An O atom (of a hydroxyl; neighbours Zn at 2.01 Å (which has 4 O), Zn at 2.03 Å (3 O), Zn at 2.06 Å (4 O); H at 0.980 Å; 0.98 Å from the defect) at interstitial H (charge -1; as a hydroxyl; nearest metals Zn at 2.4 Å, Zn at 2.5 Å, Zn at 2.5 Å, Zn at 2.6 Å and Ga at 2.8 Å) in amorphous Ga-Zn-O with Ga:Zn = 1:5 was studied in DFT-r2SCAN (remark: not checked against measurements; a learned potential made the glass; metals trap two of the electrons, and in HSE06 such forms are almost never as stable as charge +1; includes a lasting rearrangement of the glass; without the cell's charged background, about 0.2 eV higher per unit of positive charge; with the core hole its sign may differ), where its initial-state O 1s binding energy relative to the average for oxygen in the defect-free film equals 0.81 eV and its ΔE_B(O 1s, initial state) with respect to the same site in the defect-free cell equals 1.10 eV.
Within DFT-r2SCAN, an O atom (bonded to 3 In; 3.12 Å from the defect) at an O vacancy holding two H (charge 0; as two H on metals; the missing O was bonded to 2 In, 1 Ga and 1 Zn; nearest metals Zn at 2.1 Å, In at 2.2 Å, Ga at 2.3 Å, In at 2.4 Å and In at 3.3 Å) in amorphous indium gallium zinc oxide with an atomic ratio of In:Ga:Zn = 1:2:1 (remark: not checked against measurements; a learned potential made the glass; with the core hole its sign may differ) is found to have an initial-state O 1s binding energy relative to the average for oxygen in the defect-free film of -0.35 eV and a ΔE_B(O 1s, initial state) with respect to the same site in the defect-free cell of 0.23 eV.
Within DFT-r2SCAN, an O atom (bonded to 2 In and 1 Zn; 3.04 Å from the defect) at interstitial H (charge -1; as a hydroxyl; nearest metals Zn at 2.4 Å, Zn at 2.5 Å, In at 2.7 Å, In at 3.0 Å and Zn at 3.1 Å) in amorphous indium gallium zinc oxide with an atomic ratio of In:Ga:Zn = 5:1:3 (remark: not checked against measurements; a learned potential made the glass; it may ionize in a larger cell; metals trap two of the electrons, and in HSE06 such forms are almost never as stable as charge +1; without the cell's charged background, about 0.2 eV higher per unit of positive charge; with the core hole its sign may differ) is found to have an initial-state O 1s binding energy relative to the average for oxygen in the defect-free film of -0.26 eV and a ΔE_B(O 1s, initial state) with respect to the same site in the defect-free cell of 0.22 eV.
An O atom (bonded to 3 In; 1.72 Å from the defect) at interstitial H (charge +1; as a hydroxyl; nearest metals In at 2.3 Å, In at 2.6 Å, In at 2.7 Å, In at 2.9 Å and In at 3.3 Å) in amorphous indium gallium zinc oxide with an atomic ratio of In:Ga:Zn = 3:1:1 was studied in DFT-r2SCAN (remark: not checked against measurements; a learned potential made the glass; includes a lasting rearrangement of the glass; without the cell's charged background, about 0.2 eV higher per unit of positive charge; with the core hole its sign may differ), where its initial-state O 1s binding energy relative to the average for oxygen in the defect-free film equals -0.29 eV and its ΔE_B(O 1s, initial state) with respect to the same site in the defect-free cell equals -0.12 eV.
Within DFT-r2SCAN, an O atom (bonded to 1 In and 3 Ga; to 1 In and 2 Ga without the defect; 3.26 Å from the defect) at interstitial H (charge +1; as a hydroxyl; nearest metals Ga at 2.3 Å, Ga at 2.7 Å, In at 2.7 Å, Ga at 2.8 Å and Ga at 2.9 Å) in amorphous In-Ga-O with In:Ga = 1:2 (remark: not checked against measurements; a learned potential made the glass; includes a lasting rearrangement of the glass; without the cell's charged background, about 0.2 eV higher per unit of positive charge; with the core hole its sign may differ) is found to have an initial-state O 1s binding energy relative to the average for oxygen in the defect-free film of 0.08 eV and a ΔE_B(O 1s, initial state) with respect to the same site in the defect-free cell of 0.13 eV.
Within DFT-r2SCAN, an O atom (bonded to 4 In; 3.91 Å from the defect) at interstitial H (charge -1; as H on metal; nearest metals In at 1.9 Å, In at 2.0 Å, In at 2.9 Å, In at 3.3 Å and In at 3.4 Å) in amorphous In2O3 (remark: not checked against measurements; a learned potential made the glass; the structure isn't a minimum in HSE06; usually not the lowest form at this charge; without the cell's charged background, about 0.2 eV higher per unit of positive charge; with the core hole its sign may differ) is found to have an initial-state O 1s binding energy relative to the average for oxygen in the defect-free film of -0.11 eV and a ΔE_B(O 1s, initial state) with respect to the same site in the defect-free cell of -0.03 eV.
An O atom (bonded to 2 In and 2 Zn; 2.91 Å from the defect) at an O vacancy (charge +2; the missing O was bonded to 3 In and 1 Zn; nearest metals In at 2.0 Å, Zn at 2.4 Å, In at 2.5 Å, In at 2.6 Å and Zn at 3.2 Å) in amorphous In-Zn-O with In:Zn = 2:1 was studied in DFT-r2SCAN (remark: not checked against measurements; a learned potential made the glass; without the cell's charged background, about 0.2 eV higher per unit of positive charge; with the core hole its sign may differ), where its initial-state O 1s binding energy relative to the average for oxygen in the defect-free film equals 0.19 eV and its ΔE_B(O 1s, initial state) with respect to the same site in the defect-free cell equals 0.29 eV.
An O atom (bonded to 1 In, 1 Ga and 2 Zn; 3.19 Å from the defect) at an O vacancy (charge +2; the missing O was bonded to 3 In and 1 Zn; nearest metals Zn at 2.4 Å, In at 2.4 Å, In at 2.5 Å, In at 2.7 Å and In at 2.9 Å) in amorphous indium gallium zinc oxide with an atomic ratio of In:Ga:Zn = 1:3:6 was studied in DFT-r2SCAN (remark: not checked against measurements; a learned potential made the glass; includes a lasting rearrangement of the glass; without the cell's charged background, about 0.2 eV higher per unit of positive charge; with the core hole its sign may differ), where its initial-state O 1s binding energy relative to the average for oxygen in the defect-free film equals 0.00 eV and its ΔE_B(O 1s, initial state) with respect to the same site in the defect-free cell equals -0.04 eV.
Within DFT-r2SCAN, an O atom (bonded to 1 In and 3 Zn; 3.66 Å from the defect) at an O vacancy with one H 3.5 Å away (charge -1; as H on metal; the missing O was bonded to 1 In and 3 Zn; the metals nearest to the vacant site are In at 1.6 Å, Zn at 1.9 Å, Zn at 2.6 Å, Zn at 2.6 Å and Zn at 3.0 Å) in amorphous In-Zn-O with In:Zn = 1:5 (remark: not checked against measurements; a learned potential made the glass; metals trap two of the electrons, and in HSE06 such forms are almost never as stable as charge +1; includes a lasting rearrangement of the glass; without the cell's charged background, about 0.2 eV higher per unit of positive charge; with the core hole its sign may differ) is found to have an initial-state O 1s binding energy relative to the average for oxygen in the defect-free film of -0.20 eV and a ΔE_B(O 1s, initial state) with respect to the same site in the defect-free cell of -0.10 eV.
An O atom (bonded to 2 Ga and 2 Zn; 3.02 Å from the defect) at an O vacancy with one H 2.4 Å away (charge -1; as H on metal; the missing O was bonded to 1 Ga and 2 Zn; the metals nearest to the vacant site are Ga at 1.4 Å, Zn at 1.6 Å, Zn at 1.7 Å, Ga at 3.3 Å and Ga at 3.4 Å) in amorphous Ga-Zn-O with Ga:Zn = 1:1 was studied in DFT-r2SCAN (remark: not checked against measurements; a learned potential made the glass; metals trap two of the electrons; without the cell's charged background, about 0.2 eV higher per unit of positive charge; with the core hole its sign may differ), where its initial-state O 1s binding energy relative to the average for oxygen in the defect-free film equals 0.44 eV and its ΔE_B(O 1s, initial state) with respect to the same site in the defect-free cell equals -0.19 eV.
An O atom (neighbours Ga at 1.84 Å (which has 4 O), Zn at 2.13 Å (4 O), In at 2.24 Å (5 O), In at 2.57 Å (6 O); 2.79 Å from the defect) at an O vacancy holding one H (charge +1; as H on metal; the missing O was bonded to 1 Ga and 3 Zn; nearest metals Zn at 1.8 Å, Zn at 2.0 Å, Zn at 2.3 Å, Ga at 2.9 Å and Zn at 3.4 Å) in amorphous indium gallium zinc oxide with an atomic ratio of In:Ga:Zn = 2:1:3 was studied in DFT-r2SCAN (remark: not checked against measurements; a learned potential made the glass; without the cell's charged background, about 0.2 eV higher per unit of positive charge; with the core hole its sign may differ), where its initial-state O 1s binding energy relative to the average for oxygen in the defect-free film equals 0.25 eV and its ΔE_B(O 1s, initial state) with respect to the same site in the defect-free cell equals 0.29 eV.
Within DFT-r2SCAN, an O atom (bonded to 2 In and 2 Zn; 3.54 Å from the defect) at interstitial H (charge -1; as a hydroxyl; nearest metals Zn at 2.2 Å, In at 2.5 Å, Zn at 2.5 Å, Zn at 2.6 Å and Zn at 2.7 Å) in amorphous In-Zn-O with In:Zn = 1:2 (remark: not checked against measurements; a learned potential made the glass; it may ionize in a larger cell; metals trap two of the electrons, and in HSE06 such forms are almost never as stable as charge +1; includes a lasting rearrangement of the glass; without the cell's charged background, about 0.2 eV higher per unit of positive charge; with the core hole its sign may differ) is found to have an initial-state O 1s binding energy relative to the average for oxygen in the defect-free film of 0.41 eV and a ΔE_B(O 1s, initial state) with respect to the same site in the defect-free cell of -0.18 eV.
An O atom (bonded to 2 Ga and 2 Zn; 3.37 Å from the defect) at interstitial H (charge +1; as a hydroxyl; nearest metals Ga at 2.4 Å, Ga at 2.4 Å, Ga at 2.7 Å, In at 3.1 Å and Ga at 3.1 Å) in amorphous indium gallium zinc oxide with an atomic ratio of In:Ga:Zn = 1:4:1 was studied in DFT-r2SCAN (remark: not checked against measurements; a learned potential made the glass; without the cell's charged background, about 0.2 eV higher per unit of positive charge; with the core hole its sign may differ), where its initial-state O 1s binding energy relative to the average for oxygen in the defect-free film equals 0.38 eV and its ΔE_B(O 1s, initial state) with respect to the same site in the defect-free cell equals 0.03 eV.
Within DFT-r2SCAN, an O atom (bonded to 4 In; 3.89 Å from the defect) at two interstitial H from a split H2 (charge 0; as one H on metal and a hydroxyl; the metals nearest to either H are In at 1.8 Å, In at 2.6 Å, In at 2.6 Å, In at 2.6 Å and In at 2.7 Å) in amorphous indium gallium zinc oxide with an atomic ratio of In:Ga:Zn = 4:1:1 (remark: not checked against measurements; a learned potential made the glass; with the core hole its sign may differ) is found to have an initial-state O 1s binding energy relative to the average for oxygen in the defect-free film of -0.12 eV and a ΔE_B(O 1s, initial state) with respect to the same site in the defect-free cell of 0.12 eV.
Within DFT-r2SCAN, an O atom (bonded to 2 Ga; to 3 Ga without the defect; 2.53 Å from the defect) at an O vacancy (charge +2; the missing O was bonded to 3 Ga; nearest metals Ga at 2.4 Å, Ga at 2.5 Å, Ga at 2.7 Å, Ga at 3.1 Å and Ga at 3.7 Å) in Ga2O3 with an amorphous structure (remark: not checked against measurements; a learned potential made the glass; includes a lasting rearrangement of the glass; without the cell's charged background, about 0.2 eV higher per unit of positive charge; with the core hole its sign may differ) is found to have an initial-state O 1s binding energy relative to the average for oxygen in the defect-free film of -0.10 eV and a ΔE_B(O 1s, initial state) with respect to the same site in the defect-free cell of -0.12 eV.
An O atom (bonded to 2 In, 1 Ga and 1 Zn; 3.43 Å from the defect) at interstitial H (charge +1; as a hydroxyl; nearest metals Ga at 2.5 Å, Ga at 2.5 Å, Zn at 2.6 Å, In at 2.7 Å and In at 2.7 Å) in amorphous indium gallium zinc oxide with an atomic ratio of In:Ga:Zn = 2:1:2 was studied in DFT-r2SCAN (remark: not checked against measurements; a learned potential made the glass; includes a lasting rearrangement of the glass; without the cell's charged background, about 0.2 eV higher per unit of positive charge; with the core hole its sign may differ), where its initial-state O 1s binding energy relative to the average for oxygen in the defect-free film equals 0.06 eV and its ΔE_B(O 1s, initial state) with respect to the same site in the defect-free cell equals 0.22 eV.
An O atom (bonded to 1 In, 1 Ga and 2 Zn; 3.24 Å from the defect) at interstitial H (charge -1; as H on metal; nearest metals In at 1.8 Å, In at 1.9 Å, Zn at 3.0 Å, In at 3.2 Å and Ga at 3.2 Å) in amorphous indium gallium zinc oxide with an atomic ratio of In:Ga:Zn = 3:2:1 was studied in DFT-r2SCAN (remark: not checked against measurements; a learned potential made the glass; usually not the lowest form at this charge; includes a lasting rearrangement of the glass; without the cell's charged background, about 0.2 eV higher per unit of positive charge; with the core hole its sign may differ), where its initial-state O 1s binding energy relative to the average for oxygen in the defect-free film equals 0.67 eV and its ΔE_B(O 1s, initial state) with respect to the same site in the defect-free cell equals 0.16 eV.
Within DFT-r2SCAN, an O atom (bonded to 1 In and 2 Ga; 3.01 Å from the defect) at interstitial H (charge +1; as a hydroxyl; nearest metals In at 2.5 Å, In at 2.6 Å, Ga at 2.6 Å, In at 3.0 Å and In at 3.3 Å) in amorphous In-Ga oxide (In:Ga = 2:1) (remark: not checked against measurements; a learned potential made the glass; without the cell's charged background, about 0.2 eV higher per unit of positive charge; with the core hole its sign may differ) is found to have an initial-state O 1s binding energy relative to the average for oxygen in the defect-free film of -0.41 eV and a ΔE_B(O 1s, initial state) with respect to the same site in the defect-free cell of -0.03 eV.
An O atom (bonded to 2 Ga and 1 Zn; 3.21 Å from the defect) at interstitial H (charge -1; as H on metal; nearest metals Ga at 1.6 Å, Zn at 1.8 Å, Ga at 2.9 Å, Ga at 3.2 Å and Zn at 3.2 Å) in amorphous Ga-Zn-O with Ga:Zn = 2:1 was studied in DFT-r2SCAN (remark: not checked against measurements; a learned potential made the glass; usually not the lowest form at this charge; without the cell's charged background, about 0.2 eV higher per unit of positive charge; with the core hole its sign may differ), where its initial-state O 1s binding energy relative to the average for oxygen in the defect-free film equals -0.73 eV and its ΔE_B(O 1s, initial state) with respect to the same site in the defect-free cell equals -0.33 eV.
An O atom (bonded to 4 Zn; 3.04 Å from the defect) at an O vacancy holding two H (charge 0; as two H on metals; the missing O was bonded to 1 In and 3 Zn; nearest metals In at 2.0 Å, Zn at 2.1 Å, Zn at 2.1 Å, Zn at 2.3 Å and In at 3.3 Å) in amorphous In-Zn oxide (In:Zn = 1:3) was studied in DFT-r2SCAN (remark: not checked against measurements; a learned potential made the glass; with the core hole its sign may differ), where its initial-state O 1s binding energy relative to the average for oxygen in the defect-free film equals 0.26 eV and its ΔE_B(O 1s, initial state) with respect to the same site in the defect-free cell equals 0.27 eV.
An O atom (bonded to 2 In and 2 Zn; 3.15 Å from the defect) at an O vacancy holding one H (charge -1; as H on metal; the missing O was bonded to 3 In and 1 Zn; nearest metals In at 2.0 Å, In at 2.0 Å, Zn at 2.3 Å, In at 2.7 Å and Zn at 3.2 Å) in amorphous indium gallium zinc oxide with an atomic ratio of In:Ga:Zn = 4:2:3 was studied in DFT-r2SCAN (remark: not checked against measurements; a learned potential made the glass; it may ionize in a larger cell; metals trap two of the electrons, and in HSE06 such forms are almost never as stable as charge +1; without the cell's charged background, about 0.2 eV higher per unit of positive charge; with the core hole its sign may differ), where its initial-state O 1s binding energy relative to the average for oxygen in the defect-free film equals 0.32 eV and its ΔE_B(O 1s, initial state) with respect to the same site in the defect-free cell equals 0.07 eV.
Within DFT-r2SCAN, an O atom (bonded to 1 In and 2 Ga; 3.06 Å from the defect) at an O vacancy (charge 0; the missing O was bonded to 2 Ga and 1 Zn; nearest metals Ga at 1.5 Å, Zn at 1.8 Å, In at 2.5 Å, Ga at 3.0 Å and Zn at 3.2 Å) in amorphous indium gallium zinc oxide with an atomic ratio of In:Ga:Zn = 2:3:1 (remark: not checked against measurements; a learned potential made the glass; with the core hole its sign may differ) is found to have an initial-state O 1s binding energy relative to the average for oxygen in the defect-free film of -0.60 eV and a ΔE_B(O 1s, initial state) with respect to the same site in the defect-free cell of -0.37 eV.
An O atom (bonded to 4 In; to 3 In without the defect; 2.79 Å from the defect) at an O vacancy holding two H (charge 0; as two H on metals; the missing O was bonded to 2 Ga and 1 Zn; nearest metals Ga at 1.6 Å, Ga at 2.1 Å, Zn at 2.1 Å, Ga at 3.2 Å and In at 3.5 Å) in amorphous In-Ga-Zn oxide (In:Ga:Zn = 10:1:1) was studied in DFT-r2SCAN (remark: not checked against measurements; a learned potential made the glass; includes a lasting rearrangement of the glass; with the core hole its sign may differ), where its initial-state O 1s binding energy relative to the average for oxygen in the defect-free film equals -0.29 eV and its ΔE_B(O 1s, initial state) with respect to the same site in the defect-free cell equals 0.41 eV.
An O atom (bonded to 2 In and 1 Ga; 3.40 Å from the defect) at two interstitial H from a split H2 (charge 0; as one H on metal and a hydroxyl; the metals nearest to either H are Zn at 1.6 Å, Zn at 1.9 Å, Ga at 2.3 Å, Zn at 2.5 Å and In at 2.7 Å) in amorphous indium gallium zinc oxide with an atomic ratio of In:Ga:Zn = 3:1:2 was studied in DFT-r2SCAN (remark: not checked against measurements; a learned potential made the glass; includes a lasting rearrangement of the glass; with the core hole its sign may differ), where its initial-state O 1s binding energy relative to the average for oxygen in the defect-free film equals -0.08 eV and its ΔE_B(O 1s, initial state) with respect to the same site in the defect-free cell equals 0.21 eV.
Within DFT-r2SCAN, an O atom (bonded to 1 In and 3 Zn; 3.77 Å from the defect) at an O vacancy with one H 2.6 Å away (charge -1; as H on metal; the missing O was bonded to 2 In and 2 Zn; the metals nearest to the vacant site are In at 1.6 Å, In at 1.9 Å, Zn at 2.6 Å, Zn at 2.7 Å and Zn at 2.9 Å) in amorphous indium gallium zinc oxide with an atomic ratio of In:Ga:Zn = 5:1:6 (remark: not checked against measurements; a learned potential made the glass; it may ionize in a larger cell; metals trap two of the electrons, and in HSE06 such forms are almost never as stable as charge +1; without the cell's charged background, about 0.2 eV higher per unit of positive charge; with the core hole its sign may differ) is found to have an initial-state O 1s binding energy relative to the average for oxygen in the defect-free film of -0.30 eV and a ΔE_B(O 1s, initial state) with respect to the same site in the defect-free cell of 0.15 eV.
Within DFT-r2SCAN, an O atom (bonded to 1 In and 2 Ga; 3.42 Å from the defect) at interstitial H (charge +1; as a hydroxyl; nearest metals Ga at 2.4 Å, Ga at 2.5 Å, Ga at 2.7 Å, Ga at 2.7 Å and In at 3.5 Å) in amorphous In-Ga-O with In:Ga = 1:5 (remark: not checked against measurements; a learned potential made the glass; includes a lasting rearrangement of the glass; without the cell's charged background, about 0.2 eV higher per unit of positive charge; with the core hole its sign may differ) is found to have an initial-state O 1s binding energy relative to the average for oxygen in the defect-free film of -0.56 eV and a ΔE_B(O 1s, initial state) with respect to the same site in the defect-free cell of -0.02 eV.
Within DFT-r2SCAN, an O atom (bonded to 2 Ga and 1 Zn; 3.81 Å from the defect) (the lower in shift of 2 such) at an O vacancy with one H 3.8 Å away (charge -1; as H on metal; the missing O was bonded to 3 Ga; the metals nearest to the vacant site are Ga at 1.4 Å, In at 2.1 Å, Zn at 2.4 Å, Ga at 3.3 Å and Ga at 3.4 Å) in amorphous indium gallium zinc oxide with an atomic ratio of In:Ga:Zn = 1:3:2 (remark: not checked against measurements; a learned potential made the glass; metals trap two of the electrons, and in HSE06 such forms are almost never as stable as charge +1; without the cell's charged background, about 0.2 eV higher per unit of positive charge; with the core hole its sign may differ) is found to have an initial-state O 1s binding energy relative to the average for oxygen in the defect-free film of 0.12 eV and a ΔE_B(O 1s, initial state) with respect to the same site in the defect-free cell of -0.06 eV.
An O atom (bonded to 3 Ga; 2.73 Å from the defect) at interstitial H (charge +1; as a hydroxyl; nearest metals Ga at 2.5 Å, In at 2.6 Å, In at 2.9 Å, Ga at 3.1 Å and Ga at 3.2 Å) in amorphous In-Ga-O with In:Ga = 1:1 was studied in DFT-r2SCAN (remark: not checked against measurements; a learned potential made the glass; without the cell's charged background, about 0.2 eV higher per unit of positive charge; with the core hole its sign may differ), where its initial-state O 1s binding energy relative to the average for oxygen in the defect-free film equals -0.32 eV and its ΔE_B(O 1s, initial state) with respect to the same site in the defect-free cell equals 0.17 eV.
Within DFT-r2SCAN, an O atom (bonded to 3 In and 1 Ga; 3.82 Å from the defect) at interstitial H (charge +1; as a hydroxyl; nearest metals Ga at 2.5 Å, In at 2.5 Å, Ga at 2.7 Å, In at 2.7 Å and Ga at 3.0 Å) in amorphous In-Ga-O with In:Ga = 3:1 (remark: not checked against measurements; a learned potential made the glass; includes a lasting rearrangement of the glass; without the cell's charged background, about 0.2 eV higher per unit of positive charge; with the core hole its sign may differ) is found to have an initial-state O 1s binding energy relative to the average for oxygen in the defect-free film of 0.03 eV and a ΔE_B(O 1s, initial state) with respect to the same site in the defect-free cell of 0.12 eV.
Within DFT-r2SCAN, an O atom (bonded to 2 Ga and 1 Zn; 2.70 Å from the defect) at an O vacancy with one H 2.9 Å away (charge -1; as H on metal; the missing O was bonded to 3 Ga; the metals nearest to the vacant site are Ga at 1.5 Å, Ga at 1.6 Å, Ga at 2.1 Å, Ga at 3.1 Å and Ga at 3.5 Å) in amorphous Ga-Zn-O with Ga:Zn = 5:1 (remark: not checked against measurements; a learned potential made the glass; metals trap two of the electrons; without the cell's charged background, about 0.2 eV higher per unit of positive charge; with the core hole its sign may differ) is found to have an initial-state O 1s binding energy relative to the average for oxygen in the defect-free film of -0.45 eV and a ΔE_B(O 1s, initial state) with respect to the same site in the defect-free cell of -0.49 eV.